Simulation summary

orthorhombic Sb2Se3 (space group Pnma) / revPBE (remark: it relaxed far from the starting structure) / ω$_{max}$(Γ) with LO-TO splitting 228 cm^-1
Sc3CrO6 (space group R-3) / HSE06 / ω$_{max}$(Γ) with LO-TO splitting 750 cm^-1
orthorhombic K$_{2}$SO$_{4}$ / r2SCAN+D4 / ω$_{max}$(Γ) with LO-TO splitting 1192 cm^-1
rutile MnF2 (space group P42/mnm) / r2SCAN+rVV10 (remark: with HSE06's ε∞) / ω$_{max}$(Γ) with LO-TO splitting 516 cm^-1
ZrSnS3 (space group Pnma) / HSE06+D3 / ω$_{max}$(Γ) with LO-TO splitting 359 cm^-1
layered LiCoO2 (space group R-3m) / PBE+U / ω$_{max}$(Γ) with LO-TO splitting 664 cm^-1
cubic Mg$_{2}$Si (space group Fm-3m) / r²SCAN / ω$_{max}$(Γ) with LO-TO splitting 354 cm^-1 / wavenumber of the LO mode at the zone centre 354 cm^-1; vs observed: zone-centre LO phonon = 350 cm⁻¹ (300 K, free-carrier Drude term subtracted, dispersive Fourier reflection spectroscopy)
tetragonal BiOI / BLYP (remark: it relaxed far from the starting structure) / ω$_{max}$(Γ) with LO-TO splitting 443 cm^-1